{"formula": "Sr2Ag6ZnGa", "sg": "C2/m", "xc": "r²SCAN", "interband ε2 (3 eV)": 3.5, "interband ε2 (5 eV)": 3.6}
{"formula": "Ga3Au4PdBa2", "sg": "P-4m2", "xc": "r²SCAN", "interband ε2 (0.5 eV)": 86, "interband ε2 (0.75 eV)": 47, "interband ε2 (1 eV)": 34, "interband ε2 (1.25 eV)": 22, "interband ε2 (1.5 eV)": 18, "interband ε2 (2 eV)": 15}
{"formula": "Zn7Pd2Ca3", "sg": "R-3m", "xc": "r²SCAN", "interband ε2 (3 eV)": 5.4, "interband ε2 (5 eV)": 4.7}
{"formula": "Ca2Au3InAl4", "sg": "P-4m2", "xc": "r²SCAN", "interband ε2 (3 eV)": 9.7, "interband ε2 (5 eV)": 5.0}
{"formula": "BiPdMg3", "sg": "P21/m", "xc": "r²SCAN", "interband ε2 (0.5 eV)": 31, "interband ε2 (0.75 eV)": 21, "interband ε2 (1 eV)": 23, "interband ε2 (1.25 eV)": 21, "interband ε2 (1.5 eV)": 23, "interband ε2 (2 eV)": 24}
{"formula": "Pt2ZrY", "sg": "P21/m", "xc": "r²SCAN", "interband ε2 (3 eV)": 15, "interband ε2 (5 eV)": 9.6}
{"formula": "Zn2Ag3Mg2", "sg": "C2/m", "xc": "r²SCAN", "interband ε2 (0.5 eV)": 75, "interband ε2 (0.75 eV)": 54, "interband ε2 (1 eV)": 26, "interband ε2 (1.25 eV)": 14, "interband ε2 (1.5 eV)": 13, "interband ε2 (2 eV)": 19}
{"formula": "κ-NiMo4Zr9", "xc": "r²SCAN", "interband ε2 (3 eV)": 20, "interband ε2 (5 eV)": 10}
{"formula": "La4CO3", "sg": "P2/c", "xc": "r²SCAN", "interband ε2 (0.5 eV)": 8.3, "interband ε2 (0.75 eV)": 3.1, "interband ε2 (1 eV)": 1.6, "interband ε2 (1.25 eV)": 0.93, "interband ε2 (1.5 eV)": 1.4, "interband ε2 (2 eV)": 3.6}
{"formula": "Zn2PtIr", "sg": "P4/mmm", "xc": "r²SCAN", "interband ε2 (0.5 eV)": 26, "interband ε2 (0.75 eV)": 24, "interband ε2 (1 eV)": 22, "interband ε2 (1.25 eV)": 24, "interband ε2 (1.5 eV)": 20, "interband ε2 (2 eV)": 20}
{"formula": "Rh5W3", "sg": "Amm2", "xc": "r²SCAN", "interband ε2 (0.5 eV)": 114, "interband ε2 (0.75 eV)": 73, "interband ε2 (1 eV)": 50, "interband ε2 (1.25 eV)": 46, "interband ε2 (1.5 eV)": 38, "interband ε2 (2 eV)": 37}
{"formula": "RbK2C2O6", "sg": "R-3m", "xc": "r²SCAN", "interband ε2 (0.5 eV)": 0.00, "interband ε2 (0.75 eV)": 0.00, "interband ε2 (1 eV)": 0.00, "interband ε2 (1.25 eV)": 0.04, "interband ε2 (1.5 eV)": 0.48, "interband ε2 (2 eV)": 0.57}
{"formula": "AuZr2", "sg": "I4/mmm", "xc": "r²SCAN", "interband ε2 (3 eV)": 14, "interband ε2 (5 eV)": 7.9}
{"formula": "Pd5SbSe2", "sg": "I4/mmm", "xc": "r2SCAN+rVV10", "interband ε2 (0.5 eV)": 40, "interband ε2 (0.75 eV)": 27, "interband ε2 (1 eV)": 16, "interband ε2 (1.25 eV)": 18, "interband ε2 (1.5 eV)": 21, "interband ε2 (2 eV)": 26}
{"formula": "VHfN", "sg": "P4/nmm", "xc": "r²SCAN", "interband ε2 (0.5 eV)": 45, "interband ε2 (0.75 eV)": 27, "interband ε2 (1 eV)": 23, "interband ε2 (1.25 eV)": 18, "interband ε2 (1.5 eV)": 13, "interband ε2 (2 eV)": 13}
{"formula": "Pd15Mg4Te", "sg": "P4/mmm", "xc": "r²SCAN", "interband ε2 (3 eV)": 11, "interband ε2 (5 eV)": 4.9}